Simulation summary

rev-vdW-DF2//r²SCAN+rVV10 run on Si(111) with one H bonded to every outermost Si atom, etch step (*Si)2SiF2 + HF(g) + H2O(g) → (*Si)SiF3 + *SiH + H2O(g) (HF breaking the Si-Si back bond, with H2O as the proton's relay; once the site has reacted with 1 HF), surface unit cell of 1.15 nm² (remark: r2SCAN+rVV10 missed its lab check on barriers; a lower path may exist) finished: activation barrier relative to the adsorbed state = 1.40 eV, E_TS − E_separated reactants = 0.69 eV, reverse activation energy from the adsorbed products = 1.93 eV
r²SCAN+rVV10 run on amorphous SiO2 with 4.1 Si-CH3 groups/nm², reaction MoOCl4 → MoOCl3* + Cl* (opening one of the surface's Si-O bonds), 1.45 nm² surface unit cell (remark: this method missed its lab check on barriers; a higher saddle may lie on the way; may include the release of crowding strain; one patch of a glass that a learned potential made; the slab may have a lower form) finished: activation energy from the adsorbed state = 1.34 eV, energy of the transition state with respect to the separated reactants = 0.75 eV
HSE06-D3(BJ)//r²SCAN+rVV10 run on β-Si3N4(0001) with 6.0 NH2 and 6.0 NH per nm², etch step (*N)2GeF2 + H2O(g) → (*N)GeF2(OH) + *NH (H2O breaking the Ge-N back bond; once the site has reacted with 1 HF; Ge in place of the reacting Si atom; the site also has a dative bond to *NH2), 1.50 nm² cell (remark: r2SCAN+rVV10 missed its lab check on barriers; a higher saddle may lie on the way) finished: activation barrier relative to the adsorbed reactants = 1.32 eV, energy of the transition state with respect to the infinitely separated reactants = 0.70 eV, ΔE‡_rev = 0.93 eV
HSE06-D3(BJ)//r²SCAN+rVV10 run on a-HfO2 with 6.7 OH/nm², etch step HF(g) → F (on 1 Hf) + H (on 1 O) (HF splitting its H-F bond, starting over Hf and O), surface unit cell of 1.19 nm² (remark: not checked against measurements; one patch of a glass that a learned potential made) finished: activation barrier relative to the adsorbed state = 0.25 eV, E_TS − E_separated reactants = -0.59 eV, backward reaction barrier = 0.37 eV
ωB97M-V//r²SCAN+rVV10 run on Si0.5Ge0.5(100)-(2×1) slab with one H adsorbed on each atom of the surface dimers, reaction Ge-H* + GeH4 → Ge-GeH3* + H2, 1.22 nm² surface unit cell (remark: r2SCAN+rVV10 missed its lab check on barriers; one random arrangement of the alloy) finished: activation energy from the adsorbed state = 2.40 eV, energy of the transition state with respect to the separated reactants = 2.12 eV
rev-vdW-DF2//r²SCAN+rVV10 run on GaN (0001) face bearing NH3 on one in four first-layer Ga atoms and NH2 on all the others, etch step *Ga + *NH2 + HF(g) → *Ga-F + NH3(g) (HF turning NH2 into NH3), surface unit cell of 1.05 nm² (remark: not checked against measurements; a barrierless path may exist; a higher saddle may lie on the way; the polar slab has an unscreened field; the saddle covers only a later part of the step) finished: activation energy from the initial state = 1.19 eV, E_TS − E_separated reactants = 0.32 eV